First-principles data

At the PBEsol level, InAlS3 [R3c] shows an elastic tensor component C13 of 51.84 GPa, an elastic tensor component C33 of 137.4 GPa, an elastic tensor component C44 of 34.05 GPa, a Poisson's ratio (Hill) of 0.306, a polycrystalline longitudinal sound velocity of 5.846 km/s and a speed of sound (shear waves, polycrystal) of 3.091 km/s.
At the PBEsol level, BeCuP [R-3m] shows an elastic tensor component C13 of 82.02 GPa, an elastic tensor component C33 of 198.6 GPa, an elastic tensor component C44 of 65.38 GPa, a Poisson's ratio (Hill) of 0.303, a polycrystalline longitudinal sound velocity of 6.628 km/s and a speed of sound (shear waves, polycrystal) of 3.526 km/s.
At the vdW-DF2 level, tetragonal GaBiO2S [P4mm] shows an elastic tensor component C13 of 42.11 GPa, an elastic tensor component C33 of 122.1 GPa, an elastic tensor component C44 of 22.56 GPa, a Poisson's ratio (Hill) of 0.311, a polycrystalline longitudinal sound velocity of 4.482 km/s and a speed of sound (shear waves, polycrystal) of 2.348 km/s.
At the PBEsol level, tetragonal HgZnBe2S4 [P-42m] shows an elastic tensor component C13 of 66.33 GPa, an elastic tensor component C33 of 123.0 GPa, an elastic tensor component C44 of 46.29 GPa, a Poisson's ratio (Hill) of 0.306, a polycrystalline longitudinal sound velocity of 5.207 km/s and a speed of sound (shear waves, polycrystal) of 2.752 km/s.